Simulation summary

Within r²SCAN, AlCu2Pt (F-43m) is found to have a lowest zone-center optical phonon frequency (negative if imaginary) of 131.5 cm⁻¹.

Within PBEsol, AuRuHfMg (F-43m) is found to have a density of states N(E) averaged over approximately E_F ± 0.2 eV of 0.557 states/eV per atom, an average Fermi velocity of 5.390 10⁵ m/s, a C11 of 145.4 GPa, a C12 of 160.2 GPa, a C44 of 70.23 GPa and a Drude plasma energy ħω_p averaged over directions of 5.355 eV.

Within PBEsol, hexagonal Li3P (P63/mmc) is found to have a lowest zone-center optical phonon frequency (negative if imaginary) of 127.4 cm⁻¹, a direction-averaged lattice contribution to the thermal conductivity at 300 K of 3.186 W/m·K, a κ_ph(300 K) perpendicular to the c axis of 3.241 W/m·K, a κ_L,c(300 K) of 3.076 W/m·K and a directionally averaged lattice thermal conductivity at 300 K without isotope scattering of 3.206 W/m·K.

Within PBEsol, MnAgO2 (P2/c) (cell parameters taken from NaMnO2) is found to have a mean NN distance of 1.991 angstrom and an average distance from the Ag site to its 6 nearest neighbors of 2.411 angstrom.

SrBaPBr (R3m) was studied in r²SCAN (remark: without LO-TO splitting), where its maximum zone-center phonon frequency (no LO-TO splitting) equals 241 cm⁻¹.

TlCdCsCl6 (P312) (biaxially strained by -1.5% in the (0001) plane) was studied in r2SCAN50+SOC, where its calculated bandgap equals 6.53 eV.

BaMg2SbBi (P3m1) was studied in r²SCAN (remark: without LO-TO splitting), where its maximum zone-center phonon frequency (no LO-TO splitting) equals 239 cm⁻¹.

NbNa2O3F (I4mm) was studied in HSEsol, where its calculated smallest valence-to-conduction band gap at the same k-point equals 4.066 eV.

RuZrSi2 (R-3m) was studied in PET-OMat-S (machine-learned potential), where its K_0 equals 157 GPa.

Lu2S2Te (P-3m1) (cell parameters taken from La2S2Te) was studied in r2SCAN+D3(BJ)+SOC, where its calculated bandgap equals 1.75 eV.

Within r²SCAN, Sr2Ca2Zn2P2BiSb (Cm) (remark: without LO-TO splitting) is found to have a maximum zone-center phonon frequency (no LO-TO splitting) of 275 cm⁻¹.

Hg4S2SeTe (Amm2) was studied in Stillinger-Weber (force field) (remark: without LO-TO splitting), where its maximum zone-center phonon frequency (no LO-TO splitting) equals 334 cm⁻¹.

Within SevenNet-l3i5 (machine-learned potential), ScAlGe2O7 (C2) is found to have an E_form of -2.37 eV/atom.

Within r²SCAN, AlAg2BTe3Se (P1) is found to have a longitudinal acoustic velocity (polycrystalline average) of 3.790 km/s, an isotropic aggregate V_S of 1.877 km/s and a Debye temperature Θ_D from the average sound velocity of 211.7 K.

Within r²SCAN, Al2Zn3 (I4/mmm) is found to have a 300 K lattice-scattering resistivity in the basal plane of 3.841 μΩ·cm, a c-axis resistivity due to electron-phonon scattering at 300 K of 4.554 μΩ·cm, a λ_ep of 0.456 and a conduction-electron mean free path at 300 K of 16.47 nm.

MgCa2Se3 (Immm) was studied in PET-MAD-S 1.6 (machine-learned potential), where its K_0 equals 55 GPa.

Within r2SCAN+D3(BJ), MoHfS3Te (P3m1) (remark: doubtful: two programs disagree under rVV10) is found to have a length of lattice vector c of 13.00 angstrom.

Within rigid-ion Morse (force field), Ca2Ge3O8 (C2/m) is found to have a lowest zone-center optical phonon frequency (negative if imaginary) of 102.3 cm⁻¹.

Mg3Cd5Se4Te4 (R3m) was studied in PBEsol, where its calculated smallest valence-to-conduction band gap at the same k-point equals 0.429 eV.

Within r2SCAN+SOC, Ti5Zn (P-6m2) is found to have a V/N of 16.9 A^3/atom.

Nb2Zr2CN3 (Cmmm) was studied in PET-OMat-S (machine-learned potential) (remark: without LO-TO splitting), where its maximum zone-center phonon frequency (no LO-TO splitting) equals 639 cm⁻¹.

Within HSE06, Ta6Zr3BC2 (C2/m) is found to have a V/N of 16.5 A^3/atom.

Within r²SCAN, Ag2NaTa3O9 (P-3m1) is found to have a density of 8.293 g cm⁻³, a mean NN distance of 2.139 angstrom, a cell parameter a of 5.591 angstrom, a length of lattice vector c of 6.847 angstrom and an average distance from the Ag site to its 12 nearest neighbors of 2.800 angstrom.

Within LDA, SbRhF6 (R-3) is found to have a V/N of 13.3 A^3/atom.

CdPb3SSe3 (Imm2) was studied in r2SCAN+rVV10, where its electron band mass equals 0.42 m_0.

TiMo2Se6 (P3m1) (-1.5% biaxial strain in the (0001) plane, other dimensions held) was studied in HSE06+D3(BJ), where its calculated bandgap equals 0.00 eV.

Within r2SCAN+D3(BJ), AlLaLi2O4 (I-42m) is found to have a static dielectric constant of 13.0.

Within PBEsol, AgCuMgCa3 (I4/mmm) is found to have a K_0 of 34 GPa.

rhombohedral Bi2Se3 was studied in HSEsol, where its calculated smallest valence-to-conduction band gap at the same k-point equals 0.739 eV. Experimentally, it has a band gap of 0.27 eV (tetradymite, 298 K).

Within MACE-MPA-0 (machine-learned potential), Sc5Y3O4 (C2) is found to have an isotropic aggregate V_S of 3.383 km/s and a Debye temperature Θ_D from the average sound velocity of 433.3 K.

In2TeS (Pmn21) was studied in HSE06, where its calculated smallest valence-to-conduction band gap at the same k-point equals 1.714 eV.

Within mBEEF, Al2AgCuCo4 (Cmmm) (biaxially strained by +4.5% in the (001) plane, cell otherwise fixed) is found to have a net magnetization of 0.78 μ_B/atom.